Simulation summary

## clean Si(001)-(2×1) surface, band of the symmetric Si-H stretch of SiH2 bonded to two Ge (one mode per cell) at the reacting site after the step SiH2(g) → SiH2* (at the two atoms of one dimer (bare Ge and bare Ge)), cell area 2.4 nm²
r2SCAN+rVV10 results
remark: the product may have lower forms
harmonic wavenumber: 2206 cm-1
anharmonic wavenumber (Morse estimate): 2128 cm-1
harmonic wavenumber with D in place of H: 1577 cm-1

## α-quartz silica, Ge at the Si position complexed with the F interstitial, charge 0, spin 1/2, about C1 symmetry, nucleus: O with 2 Si at 1.61 Å, 2.75 Å from the atom with the most spin
HSE06 results
remark: HSE06, which gave the structure, may spread the hole too far
isotropic ¹⁷O hyperfine coupling a: -6.20 MHz
axial ¹⁷O hyperfine coupling b (A∥ = a + 2b): -2.77 MHz
quadrupole coupling eQVzz/h of ¹⁷O: -5.57 MHz
field-gradient asymmetry η: 0.21
net spin on the atom (in its Voronoi cell): 0.014 electrons
net s spin on the atom (in its PAW sphere): 0.001 electrons

## gaseous SiCl3(acac), name: (acetylacetonato)trichlorosilane
ωB97M-V//ωB97X-D3(BJ) results
C 2p share of the extra electron's orbital in the relaxed anion: 69 %
O 2p share of the extra electron's orbital in the relaxed anion: 18 %
H 1s share of the extra electron's orbital in the relaxed anion: 9 %
root-mean-square radius of the extra electron's orbital in the relaxed anion: 2.0 Å

## single Li atom on Se-deficient freestanding monolayer InSe, one Se atom removed from the top surface, relaxed adsorption configuration, approached from below
r2SCAN+rVV10 results
Bader charge of Li: 0.91 e
Hirshfeld moment of Li: 0.00 μB
net spin moment: 1 μB
shortest Li-Se distance: 2.54 Å